Calculated properties

According to r²SCAN+U, Li₂CoGaF₈ (space group Cmmm, No. 65) has an electric field gradient Vzz at Li of 0.031 ×10²¹ V/m², a quadrupole asymmetry parameter for lithium of 0.15, a magnitude of the Li quadrupole coupling constant of 0.030 MHz, a highest Li NQR frequency of 0.015 MHz, an electric field gradient Vzz at Co of 13.3 ×10²¹ V/m² and a quadrupole asymmetry parameter for cobalt of 0.17.
At the r²SCAN level, PdAu₆Zn (space group I4/mmm, No. 139) shows an electric field gradient Vzz at Pd of -5.70 ×10²¹ V/m², a quadrupole asymmetry parameter for palladium of 0.00, a magnitude of the Pd quadrupole coupling constant of 91.0 MHz, a highest Pd NQR frequency of 27.3 MHz, an electric field gradient Vzz at Zn of 0.19 ×10²¹ V/m² and a quadrupole asymmetry parameter for zinc of 0.00.
According to r²SCAN+rVV10, RbMgAsS₃ (space group P2₁/m, No. 11) has an electric field gradient Vzz at Rb of -4.29 ×10²¹ V/m², a quadrupole asymmetry parameter for rubidium of 0.16, a magnitude of the Rb quadrupole coupling constant of 13.9 MHz, a highest Rb NQR frequency of 6.96 MHz, an electric field gradient Vzz at As of -16.4 ×10²¹ V/m² and a quadrupole asymmetry parameter for arsenic of 0.05.
According to r²SCAN, MgIr₅ (space group R32, No. 155) has an electric field gradient Vzz at Mg of -0.41 ×10²¹ V/m², a quadrupole asymmetry parameter for magnesium of 0.00, a magnitude of the Mg quadrupole coupling constant of 1.97 MHz and a highest Mg NQR frequency of 0.591 MHz.
At the r²SCAN+U+rVV10 level, AgCrSnCl₆ (space group P312, No. 149) shows an electric field gradient Vzz at Ag of 2.08 ×10²¹ V/m², a quadrupole asymmetry parameter for silver of 0.00, an electric field gradient Vzz at Cr of -0.149 ×10²¹ V/m², a quadrupole asymmetry parameter for chromium of 0.15, a magnitude of the Cr quadrupole coupling constant of 0.539 MHz and a highest Cr NQR frequency of 0.270 MHz.
At the r²SCAN level, Fr₃BeH₅ (space group I4/mcm, No. 140) shows an electric field gradient Vzz at Be of -0.036 ×10²¹ V/m², a quadrupole asymmetry parameter for beryllium of 0.00, a magnitude of the Be quadrupole coupling constant of 0.046 MHz and a highest Be NQR frequency of 0.023 MHz.
At the r²SCAN level, Au₂PtIn (space group I4̄m2, No. 119) shows an electric field gradient Vzz at In of -3.50 ×10²¹ V/m², a quadrupole asymmetry parameter for indium of 0.13, a magnitude of the In quadrupole coupling constant of 65.3 MHz and a highest In NQR frequency of 10.9 MHz.
According to r²SCAN, Cu₃MnSe₂S₂ (space group C2, No. 5) has an electric field gradient Vzz at Mn of -1.86 ×10²¹ V/m², a quadrupole asymmetry parameter for manganese of 0.92, a magnitude of the Mn quadrupole coupling constant of 14.8 MHz, a highest Mn NQR frequency of 3.97 MHz, an electric field gradient Vzz at Se of -0.65 ×10²¹ V/m² and a quadrupole asymmetry parameter for selenium of 0.68.
According to r²SCAN+rVV10, Sr₂MnTe₃ (space group Pnma, No. 62) has an electric field gradient Vzz at Mn of -0.67 ×10²¹ V/m², a quadrupole asymmetry parameter for manganese of 0.60, a magnitude of the Mn quadrupole coupling constant of 5.36 MHz and a highest Mn NQR frequency of 1.51 MHz.
According to r²SCAN+U, BiMnO4 (space group I41/a) has an electric field gradient Vzz at Bi of 5.39 ×10²¹ V/m², a quadrupole asymmetry parameter for bismuth of 0.02, a magnitude of the Bi quadrupole coupling constant of 55.0 MHz, a highest Bi NQR frequency of 9.16 MHz, an electric field gradient Vzz at Mn of 4.44 ×10²¹ V/m² and a quadrupole asymmetry parameter for manganese of 0.00.
According to r²SCAN+rVV10, Tl₅Te₂Cl (space group I4/mcm, No. 140) has an electric field gradient Vzz at Te of 4.76 ×10²¹ V/m², a quadrupole asymmetry parameter for tellurium of 0.27, an electric field gradient Vzz at Cl of 1.29 ×10²¹ V/m², a quadrupole asymmetry parameter for chlorine of 0.00, a magnitude of the Cl quadrupole coupling constant of 2.56 MHz and a highest Cl NQR frequency of 1.28 MHz.
According to r²SCAN+U, BaFe2Nb2(PO4)6 (space group R3) has an electric field gradient Vzz at Ba of -22.4 ×10²¹ V/m², a quadrupole asymmetry parameter for barium of 0.00, a magnitude of the Ba quadrupole coupling constant of 128 MHz and a highest Ba NQR frequency of 63.8 MHz.
At the r²SCAN level, V₂Pd₃Pt₄ (space group C2/m, No. 12) shows an electric field gradient Vzz at V of 0.83 ×10²¹ V/m², a quadrupole asymmetry parameter for vanadium of 0.86, a magnitude of the V quadrupole coupling constant of 1.04 MHz and a highest V NQR frequency of 0.206 MHz.
At the r²SCAN+U level, CaFeV(P₂O₇)₂ (space group P1, No. 1) shows an electric field gradient Vzz at Ca of -4.21 ×10²¹ V/m², a quadrupole asymmetry parameter for calcium of 0.81, a magnitude of the Ca quadrupole coupling constant of 4.15 MHz, a highest Ca NQR frequency of 0.828 MHz, an electric field gradient Vzz at Fe of -3.84 ×10²¹ V/m² and a quadrupole asymmetry parameter for iron of 0.28.
At the r²SCAN+U level, CrTi₃Sn₂(PO₄)₆ (space group R3, No. 146) shows an electric field gradient Vzz at Cr of 0.064 ×10²¹ V/m², a quadrupole asymmetry parameter for chromium of 0.00, a magnitude of the Cr quadrupole coupling constant of 0.232 MHz and a highest Cr NQR frequency of 0.116 MHz.
According to r²SCAN, Ca₂C₃ (space group Fdd2, No. 43) has an electric field gradient Vzz at Ca of -3.11 ×10²¹ V/m², a quadrupole asymmetry parameter for calcium of 0.85, a magnitude of the Ca quadrupole coupling constant of 3.06 MHz and a highest Ca NQR frequency of 0.606 MHz.